First-principles data

| compound | space group | theory | energy separation ΔE to the next valence band [eV] |
|---|---|---|---|
| Rb2Ag3Cl5 | C2/m | r2SCAN+rVV10 | 0.09 |
| ZrMo6S8 | R-3 | r²SCAN | 0.37 |
| C9H13NO3S2 | Pmn21 | r2SCAN+rVV10 | 0.00 |
| La2TeO6 | P212121 | r²SCAN | 0.00 |
| CdAl2Se4 | Fd-3m | r²SCAN | 0.00 |
| Ca3Bi2 | P-3m1 | r2SCAN+rVV10 | 0.84 |
| Fr2PdC2 | P-3m1 | r²SCAN | 0.00 |
| Cu2MgTiS4 | I-42m | r²SCAN | 0.00 |
| CsAu2AsSe4 | I222 | r2SCAN+rVV10 | 0.34 |
| C12H12N2O3 | P-1 | r2SCAN+rVV10 | 0.05 |
| COSCl2 | P21/c | r2SCAN+rVV10 | 0.00 |
| Y2ZrS5 | Pnma | r²SCAN | 0.12 |
| Ba3Ag3InTe6 | Cmc21 | r2SCAN+rVV10 | 0.09 |
| C17H9F4N | P-1 | r2SCAN+rVV10 | 0.26 |
| LiTl(BF4)2 | R-3 | r²SCAN | 1.28 |
| CuScSe2 | P3m1 | r²SCAN | 0.00 |
| Rb3PrTb2Te6 | C2/m | r2SCAN+rVV10 | 0.00 |
| ordered Mg0.5Zn0.5Se | Pmn21 | r2SCAN+rVV10 | 0.00 |
| Cs3TlSe3 | C2/m | r2SCAN+rVV10 | 0.00 |
| NaSb3O4Br2 | Amm2 | r²SCAN | 0.65 |
| NaBaMoN3 | C2/c | r²SCAN | 0.33 |
| BaY2ZnS5 | I4/mcm | r²SCAN | 0.58 |
| C19H13ClN2 | P-1 | r2SCAN+rVV10 | 0.01 |
| BaInAlTe4 | P4/nbm | r2SCAN+rVV10 | 0.00 |